Calculated properties

Q: What does PBEsol+DMFT give for ScFe₄Si₂ (001) (P4₂/mnm, No. 136) (7.4 Å film)?
A: The calculated VBM–CBM gap is 0.0 eV.